| Crystal | Case | Functional | Remark | Defect segregation energy with respect to bulk CuAl₂ (negative = bound) [eV] |
|---|---|---|---|---|
| diffusion of the interstitial F along the coincidence interface of Al-terminated θ-CuAl2(001) with O-terminated α-quartz SiO2(0001) | 3:5 surface unit cells, twist angle 15°, in-plane strain in SiO₂ of 3.5% and -0.4% | r²SCAN | this method missed its lab check; an idealized interface | -1.84 |